Computed values

Crystal & Symmetry & System & Theory & Remark & Result \\
\hline
H-terminated Ge(100)-(2×1), one H per surface dimer atom & - & reaction SiH3Me → SiH2Me* + H* (SiH3Me = methylsilane), cell footprint 1.28 nm², gas pressure set to 10 Pa & transition-state theory on HSE06-D3(BJ)//r2SCAN+rVV10 & r2SCAN+rVV10 missed its lab check on sticking probabilities; the product can fall back, so it assumes a further step that takes 1 s; with estimated vibrations & log10(net TOF / s⁻¹) at 150 °C, without competing reactions -17.0; log10(net TOF / s⁻¹) at 250 °C, without competing reactions -13.4; log10(net TOF / s⁻¹) at 350 °C, without competing reactions -10.9; log10(net TOF / s⁻¹) at 450 °C, without competing reactions -9.4 \\
ZB GaAs & - & Ga vacancy defect, charge -2, spin 1/2, about C3v symmetry, nucleus: Ga with 4 As at 2.45 to 2.46 Å, 4.73 Å from the atom with the most spin, mean of 3 alike & r2SCAN on HSE06 geometries & sensitive to the k-mesh & spin-up minus spin-down electron count in the atom's Voronoi cell -0.001 electrons \\
delta-AuSn & P6$_3$/mmc & - & r2SCAN + Boltzmann transport & this method missed its lab check & a-axis phonon-limited resistivity at 373 K 13.5 μΩ·cm; phonon-limited electrical resistivity along c at 373 K 18.7 μΩ·cm; directionally averaged electron-phonon resistivity at 373 K 14.9 μΩ·cm \\
pristine NiSi(010) in the Pnma setting with b as the smallest lattice parameter & - & surface Ni atom (bonded to 4 Si, and to Cl of the adsorbate; 0.1 Å above the adsorbate-free surface's top heavy atom; one of 2 alike) beside intact adsorbed SiHCl3, adsorbed at an areal density of 0.89/nm² & r2SCAN+rVV10 & the thin slab distorts; the surface is metastable, as it has a lower form; at best metastable, as a reacted form is lower & shortest Ni–Si bond length 2.24 Å; max. Ni-Si bond distance 2.38 Å; distance from surface Ni to the bonded Cl atom of the adsorbate 2.33 Å \\
conversion of adsorbed RhCl(CO)$_2$ and adsorbed oxygen into adsorbed RhCl(CO) and adsorbed CO$_2$ on Rh(111) & - & - & rev-vdW-DF2 & this method missed its lab check; the saddle is only one stage's, and another may be higher; a lower path, on which other bonds change too, may exist; DFT didn't follow the whole path & activation energy E$_a$ (reference: reactants adsorbed separately) 1.65 eV \\
amorphous Ga$_2$O$_3$ (a-Ga$_2$O$_3$) & - & O atom (bonded to 3 Ga; 3.35 Å from the defect) at an O vacancy holding two H (charge +2; as one H on metal and a hydroxyl; the missing O was bonded to 4 Ga; nearest metals Ga at 1.8 Å, Ga at 2.1 Å, Ga at 2.2 Å, Ga at 2.4 Å and Ga at 3.3 Å) & HSE06 on r2SCAN geometries & such values missed their lab check; a learned potential made the glass & nuclear quadrupole coupling constant C_Q of ¹⁷O 6.59 MHz \\
Y-doped wurtzite AlN with Y on 16.7% of cation sites & - & (0001) film, ε$_{xx}$ = ε$_{yy}$ = -3%, single SQS cell (Al$_{40}$Y$_8$N$_{48}$), single ferroelectric domain & LDA & not checked against measurements & piezoelectric stress constant e33 1.27 C m⁻²; piezoelectric stress constant e31 -0.88 C m⁻²; piezoelectric stress constant e15 -0.71 C m⁻²; e31,f -1.37 C m⁻² \\
a free-standing (100) film of 6 cation layers cut from polar orthorhombic (Pca21) Hf0.5Zr0.5O2 & - & polar axis c, Hf and Zr in alternate planes, with 2 HF taken up on each face per 26 Å² cell & LDA on r2SCAN+rVV10 geometries & not checked against measurements; sensitive to the arrangement of H & vacuum-level shift on going from the negatively to the positively polarised face -0.17 eV \\
bare (0001) face of cobalt & - & full inhibitor layer of (dimethylamino)trimethylsilane (bound by SiMe3(NMe2) → SiC5H14N* + ½ H2), inhibitor coverage 2.0 nm⁻² (molecules), 1.47 nm² cell & r2SCAN+rVV10 & this method missed its lab check on layers' densities and losses & mean ΔE$_r$ per molecule -0.72 eV; reaction energy of re-inserting the least stable molecule into the layer -0.64 eV \\
elementary step HN(CH$_3$)$_2$* + * → CH$_3$NHCH$_2$* + H* on Ru(10$\bar{1}$1) & - & - & harmonic transition-state theory on RPBE//rev-vdW-DF2 & - & lg(k$_{fwd}$/s⁻¹) at 200 °C 6.6; lg(k$_{fwd}$/s⁻¹) at 300 °C 7.6; lg(k$_{fwd}$/s⁻¹) at 400 °C 8.3; log10(k$_{rev}$/s⁻¹) at 300 °C, per site at unit coverages 5.4; log₁₀ of the surface reaction probability per collision from the gas phase at 300 °C -4.6 \\
atomic Cl adsorbed on α-cristobalite SiO2(101) with 4.9 OCH3 per nm² & - & areal density of adsorbates: 0.61 nm⁻² & ωB97M-V//r2SCAN+rVV10 & not checked against measurements; at best metastable, as a reacted form is lower in r2SCAN+rVV10 & E$_{ads}$ (negative for stable adsorption) -0.23 eV; adsorption energy E$_{ads}$, with ½ E(Cl$_2$) as the adsorbate reference 1.02 eV \\
non-crystalline In–Ga–Zn oxide with [In]:[Ga]:[Zn] = 1:3:6 & - & O atom (bonded to 1 In, 1 Ga and 2 Zn; 2.91 Å from the defect) at an O vacancy holding one H (charge +1; as H on metal; the missing O was bonded to 1 Ga and 2 Zn; nearest metals Ga at 1.8 Å, Zn at 1.9 Å, Zn at 2.3 Å, Zn at 2.6 Å and Ga at 3.3 Å) & r²SCAN & such values missed their lab check; a learned potential made the glass; the sign means little, as η is near 1 & nuclear quadrupole coupling constant C_Q of ¹⁷O -2.12 MHz; electric field gradient asymmetry parameter 0.91 \\
rebonded SB-stepped Si(001)-2×1 surface (otherwise bare) & - & reaction H* + H* → H2(g) (recombinative desorption) at the two atoms of the upper terrace's last dimer (Si-H and Ge-H), 4.73 nm² slab cell & HSE06-D3(BJ)//r2SCAN+rVV10 & not checked against measurements; a structure isn't fully relaxed; includes a rearrangement after desorption; its electronic state is in doubt; other bonds change too; the steps were kept buckled, though a level form with spins is lower in some methods & product desorption energy -0.14 eV \\
loss of I⁻ from MoCl$_3$I on gas-phase electron attachment to leave neutral MoCl$_3$ & - & - & r2SCAN-D4//ωB97X-D3(BJ) & not checked against measurements & thermochemical threshold E$_{th}$(0 K) -0.63 eV \\
O vacancy holding one H in amorphous In-Zn oxide (In:Zn = 2:1) & - & avg. over sites & r²SCAN & a learned potential made the glass; not checked against measurements; in r2SCAN it would probably ionise first at some sites & lowest saddle-point energy relative to the metal-bound H state for a single hop to a hydroxyl, q = +1 1.16 eV; smallest activation energy for an elementary H jump between metal cations, charge state +1 1.19 eV \\
α-Al2O3 & R-3c & interstitial Ru, net spin 0 μB at charge +2 and 1 μB at charge +1 & HISS & such barriers missed their lab check, and real ones can be far lower & non-radiative electron-capture barrier by Marcus theory, starting from charge state +2 0.33 eV; nonradiative hole capture barrier in the Marcus approximation, charge state +1 before capture 2.48 eV \\
gaseous GaMeEt⁺ & - & singlet, cation of: ethyl(methyl)gallium & ωB97X-D3(BJ) & - & Hirshfeld charge of the gallium atom 0.85 e; Hirshfeld charge of the methyl ligand 0.05 e; Hirshfeld charge on the ethyl group 0.10 e \\
non-crystalline In–Ga–Zn oxide with [In]:[Ga]:[Zn] = 1:1:4 & - & O atom (bonded to 2 Ga and 2 Zn; 2.72 Å from the defect) at an O vacancy holding one H (charge +1; as H on metal; the missing O was bonded to 2 Ga and 1 Zn; nearest metals Zn at 1.9 Å, Ga at 1.9 Å, Ga at 1.9 Å, Ga at 3.2 Å and Ga at 3.4 Å) & LAK on r2SCAN geometries & such values missed their lab check; a learned potential made the glass & nuclear quadrupole coupling constant C_Q of ¹⁷O 3.77 MHz \\
gas-phase reaction ZrCl(NMe2)3 → ZrCl(NMe2)2 + NMe2 & - & - & a collision-limit estimate on CCSD(T)//PBE0-D3(BJ) & not checked against measurements & log10 of an upper bound on the high-pressure rate constant in s⁻¹ at 200 °C -22.0; log10 of an upper bound on the high-pressure rate constant in s⁻¹ at 300 °C -14.7; log10 of an upper bound on the high-pressure rate constant in s⁻¹ at 400 °C -9.5 \\
free-standing (100)-cut slab of Pbca TiO$_2$ (brookite) containing 3 layers of metal atoms & - & clean slab, indexed to a 9.2 × 5.4 × 5.1 Å bulk cell & one-shot HSE06 on r2SCAN+rVV10 orbitals and geometries & not checked against measurements; the k-mesh can miss a band edge & depth of the valence band maximum below the higher of the two surface vacuum levels 9.07 eV; ionization energy (IE) on the side with the lower vacuum energy 8.89 eV \\
aqueous reaction in which the HO$_2$⁻ anion oxidizes the germanium–tin bond of the GeSn model cluster GeH$_2$(OH)-SnH$_3$ & - & 3 extra explicit waters, c(etchant) = 1 mol/L, oxidation in one step & ωB97M-V/SMD//B3LYP-D4 & this method missed its lab check; the change with temperature is unreliable & free energy of activation ΔG$_{act}$ (80 °C, max. rise from reactants or any prior minimum) 77.5 kJ mol⁻¹; per-bond log10 TST rate (rate in s⁻¹) for 1 M etchant at T = 80 °C 1.4 \\
the gas-phase dissociation SnMe(vinyl) → SnMe + C2H3 & - & - & B2GP-PLYP-D3(BJ)//ωB97X-D3(BJ) & not checked against measurements & ΔE$_{diss}$(0 K) 2.82 eV \\
InGaZnO$_4$ & P2/m & substitutional Mn impurity at the Ga site, Ga and Zn ordered in rows, charge 0, spin 2, about Cs symmetry, nucleus: Zn with 4 O at 1.97 to 2.03 Å, 3.13 Å from the atom with the most spin, mean of 2 alike & HSE & the isotropic part lacks core polarization & isotropic part of the zinc-67 hyperfine coupling 1.90 MHz; axial component (A∥ − A$_{iso}$)/2 of the ⁶⁷Zn hyperfine tensor 0.18 MHz \\
B2 YIn & Pm-3m & - & PBEsol + Boltzmann transport with electron-phonon scattering & the same calculation in r2SCAN missed its lab check on Hall coefficients for a constant mean free path & weak-field ordinary Hall coefficient at 295 K -10.2 ×10⁻¹⁰ m³/C; phonon-limited Hall mobility μ$_H$ at 295 K 37 cm²/Vs \\
adlayer of cod on Si-terminated IrSi(011) (axes b < a < c) & - & 1.57 nm² cell, cod: 1,5-cyclooctadiene & rev-vdW-DF2 & not checked against measurements & E$_{ads}$ per adsorbate at 0.6 nm⁻² (average, negative = bound) -1.87 eV; E$_{ads}$ per adsorbate at 1.3 nm⁻² (average, negative = bound) -1.87 eV; E$_{ads}$ per adsorbate at 1.9 nm⁻² (average, negative = bound) -1.81 eV; E$_{ads}$ per adsorbate at 2.5 nm⁻² (average, negative = bound) -1.76 eV; E$_{ads}$ per adsorbate at 3.2 nm⁻² (average, negative = bound) -1.34 eV; E$_{ads}$ per adsorbate at 3.8 nm⁻² (average, negative = bound) -1.05 eV \\
gaseous SeO2 & - & name: selenium dioxide & CCSD(T)//ωB97X-D3(BJ) & not checked against measurements & adiabatic ionization energy 11.73 eV; EA_v 1.49 eV; vertical photodetachment energy of the anion 1.86 eV \\
CH$_3$NH$_2$(ads) → CH$_3$NH(ads) + H(ads) on Al-terminated RuAl(100) & - & - & optB88-vdW//rev-vdW-DF2 & not checked against measurements; the program warned about an electronic state & ΔE$_{rxn}$ (species adsorbed separately) -0.39 eV \\
V_O–NH complex near the a-SiO$_2$/a-InGaZnO$_4$ interface (model 2) & - & a-InGaZnO$_4$ side of interface 2, d = 0.5 Å & HSE & one site in one model; a metastable level; the glass itself may hold the carrier; the passivant doesn't stay bonded at the defect; this method missed its lab check & +1/0 CTL referenced to the VBM of amorphous InGaZnO$_4$ 0.97 eV \\
non-crystalline In–Ga–Zn oxide with [In]:[Ga]:[Zn] = 1:1:2 & - & In atom (with a share of the trapped electrons; neighbours O at 2.14, 2.20, 2.31 and 2.34 Å; nearest metal Zn at 2.75 Å; 1.69 Å from the defect) at an O vacancy holding one H (charge -1; as H on metal; the missing O was bonded to 2 In and 2 Zn; nearest metals In at 1.7 Å, Zn at 1.9 Å, Zn at 2.0 Å, Zn at 2.6 Å and Zn at 3.3 Å) & r²SCAN & a learned potential made the glass; it may ionize in a larger cell; metals trap two of the electrons, and in HSE06 such forms are almost never as stable as charge +1; includes a lasting rearrangement of the glass & excess s-electron population in the atomic sphere over that of the same atom in the absence of the defect 0.14 \\
H at an interstitial site in amorphous In-Ga oxide (In:Ga = 1:2 at. ratio) & - & - & HISS & a learned potential made the glass; not checked against measurements; some of its traps are shallow in r2SCAN, and may ionise in a larger cell & inter-site SD of the energy change on going from the hydride to a hydroxyl beside two trapped electrons at net charge -1 0.40 eV \\
bare (110) face of tungsten & - & reaction HfCl4 → HfCl3* + Cl* at a full inhibitor layer of butyl(dimethylamino)dimethylsilane (bound by SiMe2(nBu)(NMe2) → SiC8H20N* + ½ H2; 2.0 per nm²), cell footprint 1.48 nm², gas pressure set to 10 Pa & transition-state theory on rev-vdW-DF2//r2SCAN+rVV10 & not checked against measurements; from a constrained structure, not a true saddle; the inhibitors move aside, over an unknown barrier; the product can fall back, so it assumes a further step that takes 1 s; the top may be a constrained point on the way into the layer; with estimated vibrations & log10(net TOF / s⁻¹) at 150 °C, without competing reactions 1.6; log10(net TOF / s⁻¹) at 250 °C, without competing reactions -1.4; log10(net TOF / s⁻¹) at 350 °C, without competing reactions -3.4 \\
gaseous Si(OMe) & - & name: methoxosilicon & ωB97M-V//ωB97X-D3(BJ) & - & lowest-energy spin multiplicity 2 \\